Simulation summary

Task: estimate the G0W0@ωB97X-D3(BJ)//ωB97X-D3(BJ) result for gaseous AsCl2(NiPr2) (name: dichloro(diisopropylamino)arsine) (remark: not checked against measurements).
Answer: binding energy of occupied level 21 (counted from the highest, with levels of like energy grouped) 20.3 eV, binding energy of occupied level 22 (counted from the highest, with levels of like energy grouped) 22.7 eV, binding energy of occupied level 23 (counted from the highest, with levels of like energy grouped) 23.8 eV, binding energy of occupied level 24 (counted from the highest, with levels of like energy grouped) 24.3 eV, binding energy of occupied level 25 (counted from the highest, with levels of like energy grouped) 25.3 eV and binding energy of occupied level 26 (counted from the highest, with levels of like energy grouped) 25.5 eV